Simulation summary

With DFT (PBEsol), we obtain for intermetallic TiFeNiAl (F-43m, cubic) a density of states within about 0.4 eV of the Fermi level of 0.745 states/eV per atom, a spin polarisation near the Fermi level of 4.21 % and a largest spin moment on one atom of 0.186 μB. With DFT-LDA, we obtain for ordered Si0.5Sn0.375Ge0.125 (P-43m, cubic) a density of states within about 0.4 eV of the Fermi level of 0.046 states/eV per atom, a shear modulus (Hill average) of 46.47 GPa, a Young's modulus (Hill average) of 114.1 GPa, an elastic constant C11 of 115.7 GPa, an elastic constant C12 of 46.92 GPa and an elastic constant C44 of 56.84 GPa. Calculations on Ta4AuSiC2 (P-6m2, hexagonal) with TASK yield a density of states within about 0.4 eV of the Fermi level of 0.365 states/eV per atom. Calculations on intermetallic CaCu2Pd2Zn2 (Imm2, orthorhombic) with SCAN yield a density of states within about 0.4 eV of the Fermi level of 0.274 states/eV per atom.